Within r2SCAN, a Ga atom (neighbours O at 1.83, 1.89 and 1.90 Å; H at 1.61 Å; nearest metal Zn at 3.01 Å; 1.61 Å from the defect) at an O vacancy holding two H (charge 0; as two H on metals; the missing O was bonded to 1 In, 1 Ga and 1 Zn; nearest metals Ga at 1.7 Å, Zn at 1.8 Å, In at 2.7 Å, Zn at 2.8 Å and In at 3.5 Å) in amorphous InGaZnO4 with a low mass density of 5.24 g cm⁻³ (remark: such values missed their lab check; a learned potential made the glass) is found to have a C_Q(⁷¹Ga) of 15.0 MHz and an asymmetry parameter η of the electric field gradient tensor of 0.16.